Simulation summary

When the reaction TiF2* → TiF* + F* on Al-terminated γ-TiAl(110) precovered with 17.5 Al per nm² (slab cell with a surface area of 1.37 nm²) is calculated with rev-vdW-DF2, the r(Ti···F) of the scissile bond in the transition structure is 3.14 Å, the absolute value of the transition-state imaginary frequency, frozen slab is 88 cm^-1, the Q_ads^TS (Bader, net) is -0.40 e and the ZPE correction to E_a,fwd is -0.01 eV.